First-principles data

Sc2RuIr (space group Fm-3m), in the unit cell of Sc2RuCo | vdW-DF3-opt1 | density of states within about 0.2 eV of the Fermi energy 0.400 states/eV per atom | average Fermi velocity 8.090 10⁵ m/s
CaScTaCu2 (space group I-4m2) | rSCAN | density of states within about 0.2 eV of the Fermi energy 1.268 states/eV per atom
Ca2AuSi (space group Fm-3m) | DFT (PBEsol) | density of states within about 0.2 eV of the Fermi energy 0.506 states/eV per atom | average Fermi velocity 5.997 10⁵ m/s | directionally averaged bare plasma frequency 4.979 eV | direction-averaged ρλ 14.49 10⁻¹⁶ Ω m²
SrSb (space group Immm) | DFT (r2SCAN) | density of states within about 0.2 eV of the Fermi energy 0.153 states/eV per atom | average Fermi velocity 3.065 10⁵ m/s
La2SnSe (space group R-3m) | DFT (r2SCAN) | density of states within about 0.2 eV of the Fermi energy 0.342 states/eV per atom | average Fermi velocity 3.463 10⁵ m/s
LaPtNiAl (space group R3m) | vdW-DF-cx | density of states within about 0.2 eV of the Fermi energy 0.578 states/eV per atom | average Fermi velocity 4.663 10⁵ m/s
Ca2Rh (space group I4/mcm) | hybrid DFT (HSE06) | density of states within about 0.2 eV of the Fermi energy 0.457 states/eV per atom
VW3N4 (space group Amm2) | mBEEF | density of states within about 0.2 eV of the Fermi energy 0.490 states/eV per atom
CuAl (space group Pnma) | hybrid DFT (HSE06) (remark: doubtful) | density of states within about 0.2 eV of the Fermi energy 0.198 states/eV per atom
HfTaGa (space group Fmmm) | r2SCAN+SOC | density of states within about 0.2 eV of the Fermi energy 0.329 states/eV per atom
CaPdAuGa (space group R3m) | DFT (r2SCAN) (remark: doubtful: two programs disagree under PBEsol) | density of states within about 0.2 eV of the Fermi energy 0.427 states/eV per atom | average Fermi velocity 7.793 10⁵ m/s | directionally averaged bare plasma frequency 6.418 eV | bare in-plane plasma frequency ω_p,ab 7.341 eV | c-axis Drude plasma frequency 3.972 eV | direction-averaged ρλ 10.92 10⁻¹⁶ Ω m²
Sb4BNAs4 (space group I-4) | AM05 | density of states within about 0.2 eV of the Fermi energy 0.060 states/eV per atom
MnCuZn6 (space group P4/mmm) | DFT (r2SCAN) | density of states within about 0.2 eV of the Fermi energy 0.267 states/eV per atom | DOS spin polarization near E_F -23.85 % | highest spin magnetic moment among all atomic sites 3.658 Bohr magnetons
Sr2AuAl (space group R3m) | vdW-DF2 | density of states within about 0.2 eV of the Fermi energy 0.903 states/eV per atom | average Fermi velocity 3.402 10⁵ m/s
Fe5Pb (space group P-3m1) | hybrid DFT (HSE06) | density of states within about 0.2 eV of the Fermi energy 0.270 states/eV per atom | DOS spin polarization near E_F -11.14 % | Hill-averaged shear modulus G_H 47.01 GPa | E_VRH 122.2 GPa | elastic modulus C11 205.9 GPa | elastic modulus C12 79.54 GPa
Mg2Cu3As (space group R-3m) | hybrid DFT (HSE06) | density of states within about 0.2 eV of the Fermi energy 0.255 states/eV per atom